{"compound": "(101) surface of α-cristobalite SiO2 with a single-silanol density of 4.9 nm⁻²", "system": "etch step (*O)2Si(OH)2 + H2O(g) → (*O)Si(OH)3 + *OH (H2O breaking the Si-O back bond, with a neighbouring group of the surface as the proton's relay; once the site has reacted with 1 H2O), lateral cell size: 1.63 nm²", "method": "RPBE//r²SCAN+rVV10", "remark": "r2SCAN+rVV10 missed its lab check on barriers; a higher saddle may lie on the way", "E_act (adsorbed reactants → TS) [eV]": 2.25, "energy of the transition state with respect to the infinitely separated reactants [eV]": 1.90, "reverse activation barrier [eV]": 1.79}